Within r²SCAN, a Ga atom (bonded to 4 O; 3.76 Å from the defect) at an O vacancy with one H 2.8 Å away (charge -1; as H on metal; the missing O was bonded to 3 Ga; the metals nearest to the vacant site are Ga at 1.5 Å, Ga at 1.6 Å, Ga at 2.3 Å, Ga at 2.9 Å and Ga at 3.1 Å) in amorphous ternary oxide containing gallium and zinc in a mole ratio of 5 to 1 (remark: not checked against measurements; a learned potential made the glass; metals trap two of the electrons; without the cell's charged background, about 0.2 eV higher per unit of positive charge; with the core hole its sign may differ) is found to have a Ga 1s binding energy shift in the initial-state approximation, relative to the Ga mean in the pristine film of 0.22 eV and a defect-induced initial-state shift in the Ga 1s binding energy of the same atom of -0.13 eV.
oxygen-vacancy–hydrogen complex near the interface of an amorphous HfO2 film on amorphous Al2O3 (5.5 Å into the amorphous HfO2 from interface 1) was studied in r²SCAN (remark: one site in one model; a lower structure may be missing; the passivant doesn't stay bonded at the defect; includes a wider rearrangement of the stack; an unsure charge correction; not checked against measurements), where its E_reaction (passivation, H2 reservoir) at E_F = E_midgap of amorphous HfO2, negative for exothermic equals -0.24 eV.
Pca2_1 Hf0.5Zr0.5O2:La with 6.25% La on the cation sublattice and 1.56% compensating plus 3.12% uncompensated V_O on the O sublattice (stress-free, one quasi-random Hf15Zr15La2O61 cell, uniform polarization reversal through the tetragonal structure) was studied in r2SCAN+rVV10 (remark: not checked against measurements; the tetragonal structure is distorted), where its switching barrier E_b equals 65.5 meV per formula unit, its end-point energy difference of the switching path (final minus initial) at fixed dopant arrangement equals 52.0 meV per formula unit and its P_sp (half the switching charge along c) equals 44.2 μC/cm².
Interstitial Zn in wurtzite GaN (space group P63mc) (neutral) was studied in HSE, where its minimum principal value of the onsite force-constant tensor Φ_ii of the zinc atom equals 11.2 eV/Å², its on-site force constant of Zn along the intermediate principal axis equals 11.7 eV/Å² and its largest eigenvalue of the on-site force-constant matrix of Zn equals 21.5 eV/Å².
polar orthorhombic (Pca21) ZrO2 with La on 6.25% of the cation sites and compensating vacancies on 1.56% of the O sites (clamped to the polar phase's (001) plane at -3% biaxial strain, in its own lowest orientation, one quasi-random Zr30La2O63 cell) was studied in GGA-PBEsol (remark: not checked against measurements), where its total energy difference with respect to the Pca2_1 ferroelectric film equals -53.1 meV per formula unit.
Within LAK on r2SCAN geometries, cubic BN (F-43m) with C on 3.12% of the N sites (2.7×10²¹ cm⁻³) (periodic array of neutral dopants, at the undoped r2SCAN lattice, site symmetry -43m, no spin-orbit coupling) (remark: the same calculation in HSE06 missed its lab check; another form is close in energy, and other methods may prefer it) is found to have a calculated doping-induced change in the separation of the host-like conduction and valence band edges of -0.255 eV.
Within r2SCAN+rVV10, the etch step *TiBr + *Br → TiBr2(g) (the Ti is an adatom, and takes Br from the terrace) on Ti(0001) with a terrace Br coverage of 0.8 nm⁻² (1.19 nm² cell) (remark: not checked against measurements; a higher saddle may lie on the way; a lower path may exist; other bonds change too; r2SCAN+rVV10's magnetism here may be an artefact; the open-shell product is less sure) is found to have a largest cumulative energy rise from any state to a later one on the reaction and desorption pathway of 4.78 eV.
loss of H from adsorbed AlH(N(CH3)3) to adsorbed Al(N(CH3)3) plus adsorbed H on NiAl(100) (Al termination) was studied in RPBE//rev-vdW-DF2 (remark: this method puts whole depositions too far uphill), where its reaction energy with each species adsorbed separately equals -0.45 eV.
Within RPBE ΔSCF on r2SCAN+rVV10 geometries, a C atom (in CH2; bonded to 2 H, and to 3 W of the surface) of the adsorbed product of the step Me* → CH2* + H* (earlier: Me is adsorbed alone) on clean (110) surface of tungsten (coverage 0.88 per nm²) (remark: not checked against measurements; the product may have lower forms) is found to have an E_B(C 1s) + Φ(adsorbate-free surface) − E_B(C 1s of C bonded to 4 H in gas-phase CH4) of -2.51 eV.
Within B3LYP-D4/C-PCM, the second transition state in the aqueous cleavage of the Si-O bond of Si(OH)3-OSi(NH2)3 (a cluster model of silicon oxynitride) by HF with H3O⁺ (3 further explicit waters, etchant at 1 mol/L, its parts already together, associative path; at this point: Si-O breaks and H transfer) is found to have a Si–O distance to the leaving group of 2.102 angstrom and an imaginary frequency magnitude of 500 cm-1.
An O atom (bonded to 1 In and 2 Ga at 1.88 to 2.15 Å) in amorphous ternary oxide containing indium and gallium in a mole ratio of 1 to 2 (defect-free, quenched sample 3) was studied in r²SCAN (remark: such values missed their lab check; a learned potential made the glass; the sign means little, as η is near 1), where its nuclear quadrupole coupling constant C_Q of ¹⁷O equals -5.02 MHz and its electric-field-gradient (EFG) asymmetry η equals 1.
the decomposition of surface-bound MoO2Cl2 to surface-bound MoO2Cl and Cl on Mo(110) with 3.6 coadsorbed CH3 per nm² (1.12 nm² cell) was studied in harmonic transition-state theory on r2SCAN+rVV10//rev-vdW-DF2 (remark: the same calculation in rev-vdW-DF2 missed its lab check on clean surfaces' barriers; may be too fast, as any rise to the separated fragments isn't counted), where its log10 k_fwd (s⁻¹) at 200 °C equals 6.7, its log10 k_fwd (s⁻¹) at 300 °C equals 7.7 and its log10 k_fwd (s⁻¹) at 400 °C equals 8.4.
Within HSE06//r2SCAN+rVV10, Ru/1T-HfSe2 monolayer (single adatom) (remark: the same calculation in r2SCAN+rVV10 missed its lab check on barriers; assumes that the spin changes freely along the path) is found to have an activation energy for adatom hopping along the easiest direction of 1.061 eV.
one H atom captured in an O vacancy in a-InHfZnO_x (In:Hf:Zn = 3:1:2) (charge 0, with H bonded to In at 1.90 Å, In at 2.16 Å, Hf at 2.32 Å, and 2.67 Å from the nearest O) was studied in r²SCAN (remark: a learned potential made the glass), where its q_Bader(H) equals -0.52 e.
Within RPBE, cubic PtAl2 (platinum dialuminide) (space group Fm-3m, cubic) (fluorite-type structure, in shear on (111) along [11-2], other stresses relaxed) is found to have a τ_true(γ = 1.4%) of 0.49 GPa, a τ_true(γ = 3.5%) of 1.25 GPa, a τ_true(γ = 7%) of 2.66 GPa, a τ_true(γ = 10.5%) of 4.29 GPa and a τ_true(γ = 14%) of 5.64 GPa.
Within rev-vdW-DF2//r2SCAN+rVV10, the reaction Zr* + 4 F* + PMe3(g) → Zr vacancy + ZrF4(PMe3)(g) at a top Zr atom (originally bonded to 6 F) on amorphous ZrF4 (1.39 nm² cell) (remark: not checked against measurements; one site of one small amorphous model) is found to have an energy change of the overall reaction per etched atom of 1.60 eV.